First-principles data

When the reaction Rh(CH3C(O)CHC(CH2)O)(acac)2* → Rh(acac)2* + CH3C(O)CHC(CH2)O* on Rh(100) (acac: acetylacetonate) is calculated with rev-vdW-DF2 (remark: this method missed its lab check; close to its periodic image, so may depend on the cell's size; the barrier may be too low, as DFT didn't follow the whole path), the activation energy from the adsorbed reactant is 1.00 eV.
We ran RPBE//rev-vdW-DF2 on H elimination from cyclo[C(CH)CHCHCHCH]* to cyclo[C(C)CHCHCHCH]* + H* on HfSi(210) with Si termination (axes b < c < a) and found that its activation energy from the adsorbed reactant is 0.86 eV.
When the dissociation of adsorbed H2O to adsorbed OH and H on Ru(0001) with 2.5 preadsorbed acetylacetonate ligands per nm² (1.59 nm² cell, acac: acetylacetonate) is calculated with r²SCAN+rVV10//rev-vdW-DF2 (remark: the same calculation in rev-vdW-DF2 missed its lab check on clean surfaces' barriers), the activation energy from the adsorbed reactant is 1.56 eV and the activation barrier for the back reaction starting from separately adsorbed products is 1.54 eV.
We ran RPBE//rev-vdW-DF2 on CF2(a) → CF(a) + F(a) on the Ir(100) facet and found that its activation energy from the adsorbed reactant is 0.53 eV.
When the cleavage of AlClI3* into AlI3* and Cl* on the Al/Cu-terminated (101) surface of θ-phase CuAl2 is calculated with RPBE//rev-vdW-DF2 (remark: the path may rise further; only an estimate, as no saddle converged; further bonds break past the saddle), the activation energy from the adsorbed reactant is 0.38 eV.
We ran r²SCAN+rVV10//rev-vdW-DF2 on *Al(CH3)3 decomposition to *Al(CH3)2 + *CH3 over the Al-terminated (100) facet of RuAl already covered by 5.6 Cl adatoms per nm² (simulation cell of 1.07 nm² in the surface plane) (remark: the same calculation in rev-vdW-DF2 missed its lab check on clean surfaces' barriers; the search may have missed a lower arrangement of the layer) and found that its activation energy from the adsorbed reactant is 0.70 eV, its activation barrier for the back reaction starting from separately adsorbed products is 0.72 eV, its transition-state energy relative to the gas-phase reactant is -1.51 eV and its TS energy shift, covered minus clean surface, gas-referenced is -0.93 eV.
When HCOOH* → CHOH* + O* on Mo(110), 1.1 C6H5CH3 per nm² precoverage (simulation cell of 1.75 nm² in the surface plane) is calculated with RPBE//rev-vdW-DF2, the activation energy from the adsorbed reactant is 0.53 eV and the activation barrier for the back reaction starting from separately adsorbed products is 1.55 eV.
When SiClI2* dissociation to SiClI* and I* on NiSi(010) with mixed Ni/Si termination (indexed with b < a < c) is calculated with RPBE//rev-vdW-DF2 (remark: the barrier may be too low, as DFT didn't follow the whole path), the activation energy from the adsorbed reactant is 0.43 eV.
We ran optB88-vdW//rev-vdW-DF2 on Br transfer from adsorbed SiBr3CH3 to the Si/Ti-terminated C54-TiSi2(131) surface (unit cell with a < b < c) to give SiBr2CH3* and Br* (remark: the same calculation in rev-vdW-DF2 missed its lab check) and found that its activation energy from the adsorbed reactant is 0.07 eV and its transition-state energy relative to the gas-phase reactant is -1.18 eV.
We ran rev-vdW-DF2 on the reaction Ni(iPr-dad)2* → Ni(CH3CH(CH3)NCHCHNC(CH3)CH3)(iPr-dad)* + H* on Al/Ni-terminated NiAl(110) precovered with 21.9 Ni per nm² (1.64 nm² cell, iPr-dad: 1,4-diisopropyl-1,4-diazabutadiene) (remark: this method missed its lab check on clean surfaces' barriers) and found that its activation energy from the adsorbed reactant is 0.70 eV and its transition-state energy relative to the gas-phase reactant is -2.14 eV.
When the loss of one H atom from adsorbed CH2N(CH)CH2CH2N to the Co/Si-terminated CoSi2(110) surface, leaving CHN(CH)CH2CH2N* and H* is calculated with RPBE//rev-vdW-DF2, the activation energy from the adsorbed reactant is 0.61 eV.
We ran rev-vdW-DF2 on SiH3N(CH3)2* scission to SiH2N(CH3)2* + H* over Ni-terminated δ-phase Ni2Si (100) (lattice axes b < a < c) carrying 2.9 preadsorbed PF3 per nm² (simulation cell of 1.05 nm² in the surface plane) (remark: this method missed its lab check on clean surfaces' barriers; the layer rearranges into a higher form than its reference, and a lower one may exist; an adsorbed state may be short-lived; it may split as it lands) and found that its activation energy from the adsorbed reactant is 0.13 eV.
We ran r²SCAN+rVV10//rev-vdW-DF2 on the reaction Hf(NH2)CpCl3* → Hf(NH2)CpCl2* + Cl* on Hf/N-terminated HfN(100) (remark: the same calculation in rev-vdW-DF2 missed its lab check) and found that its activation energy from the adsorbed reactant is 0.44 eV.
We ran optB88-vdW//rev-vdW-DF2 on the ligand dissociation step Al(N(CH3)2)Cl_ads → AlCl_ads + N(CH3)2_ads on the Al-terminated Ni2Al3(10-11) slab (remark: the same calculation in rev-vdW-DF2 missed its lab check) and found that its activation energy from the adsorbed reactant is 0.79 eV.
We ran r²SCAN+rVV10//rev-vdW-DF2 on the reaction AlCpI2* → AlI2* + (Cp)* on Al/Cu-terminated η2-CuAl(001) (axes b < c < a) (remark: the same calculation in rev-vdW-DF2 missed its lab check; an adsorbate's ring lies on the surface, and has nearly left its metal) and found that its activation energy from the adsorbed reactant is 0.90 eV.
When the reaction Si3H8* → SiH3SiH2* + SiH3* on Si-terminated tetragonal MoSi2(112) precovered with 3.6 (Cp) per nm² (simulation cell of 1.65 nm² in the surface plane) is calculated with rev-vdW-DF2 (remark: this method missed its lab check on clean surfaces' barriers; the barrier may be too high, as the path starts above the reactants' lowest state; the layer rearranges into a higher form than its reference, and a lower one may exist; the search may have missed a lower arrangement of the layer), the activation energy from the adsorbed reactant is 1.65 eV and the transition-state energy relative to the gas-phase reactant is 1.24 eV.